First-principles data

trigonal VLiCsCl6 (P312, No. 149) | r2SCAN+U+rVV10 shifted to the HSE06 gap | calculated E_onset − Eg: 0.02 eV | direct absorption edge (α = 10 μm⁻¹): 3.09 eV | direct absorption coefficient at 589 nm: 0.00 per μm | ideal PCE at 0.5 μm absorber thickness (direct transitions only): 9.5 %
tetragonal MoCrAlO6 (P42nm, No. 102) | r2SCAN+U | average Bader volume per Al atom: 3.2 Å³ | average Bader volume per Cr atom: 7.6 Å³ | average Bader volume per Mo atom: 8.3 Å³ | average Bader volume per O atom: 11.8 Å³